We ran r²SCAN+rVV10 shifted to the HSE06 gap on Tl₂AgCaCl₅ (space group Cmc2₁) and found that its onset of direct absorption at 1 per μm is 4.32 eV, its calculated onset above band gap is 0.34 eV, its onset of direct absorption at 10 per μm is 4.80 eV, its direct absorption at 589 nm is 0.00 per μm and its efficiency of an ideal solar cell 0.5 μm thick by direct absorption is 0.0 %. When NaLaBr₄ (space group P2/c) is calculated with r²SCAN+rVV10 shifted to the HSE06 gap, the onset of direct absorption at 1 per μm is 5.24 eV, the calculated onset above band gap is 0.19 eV, the onset of direct absorption at 10 per μm is 5.51 eV, the direct absorption at 589 nm is 0.00 per μm and the efficiency of an ideal solar cell 0.5 μm thick by direct absorption is 0.0 %. When CsBaNbO₄ (space group P2₁/m) is calculated with r²SCAN+rVV10 shifted to the HSE06 gap, the onset of direct absorption at 1 per μm is 6.20 eV, the calculated onset above band gap is 0.27 eV, the onset of direct absorption at 10 per μm is 6.68 eV, the direct absorption at 589 nm is 0.00 per μm and the efficiency of an ideal solar cell 0.5 μm thick by direct absorption is 0.0 %. We ran r²SCAN+rVV10 shifted to the HSE06 gap on RbC₄O₃SF₉ (space group P2₁/c) and found that its onset of direct absorption at 1 per μm is 7.90 eV, its calculated onset above band gap is 0.32 eV, its onset of direct absorption at 10 per μm is 8.21 eV, its direct absorption at 589 nm is 0.00 per μm and its efficiency of an ideal solar cell 0.5 μm thick by direct absorption is 0.0 %. When RbCr₅O₈ (space group C2/m) is calculated with r²SCAN+U shifted to the HSE06 gap, the onset of direct absorption at 1 per μm is 4.45 eV, the calculated onset above band gap is 0.23 eV, the onset of direct absorption at 10 per μm is 4.78 eV, the direct absorption at 589 nm is 0.00 per μm and the efficiency of an ideal solar cell 0.5 μm thick by direct absorption is 0.0 %. We ran r²SCAN+rVV10 shifted to the HSE06 gap on C10H30N4NiO6 (space group P-1) and found that its onset of direct absorption at 1 per μm is 5.15 eV, its calculated onset above band gap is 0.04 eV, its onset of direct absorption at 10 per μm is 6.95 eV, its direct absorption at 589 nm is 0.00 per μm and its efficiency of an ideal solar cell 0.5 μm thick by direct absorption is 0.0 %. We ran r²SCAN+rVV10 shifted to the HSE06 gap on C₁₂H₁₄AgN₃O₃S (space group Pc) and found that its onset of direct absorption at 1 per μm is 2.79 eV, its calculated onset above band gap is 0.00 eV, its onset of direct absorption at 10 per μm is 4.63 eV, its direct absorption at 589 nm is 0.00 per μm and its efficiency of an ideal solar cell 0.5 μm thick by direct absorption is 6.1 %. When CsUOBr₄ (space group C2/m) is calculated with r²SCAN+rVV10 shifted to the HSE06 gap, the onset of direct absorption at 1 per μm is 3.87 eV, the calculated onset above band gap is 0.75 eV, the onset of direct absorption at 10 per μm is 4.31 eV, the direct absorption at 589 nm is 0.00 per μm and the efficiency of an ideal solar cell 0.5 μm thick by direct absorption is 0.3 %.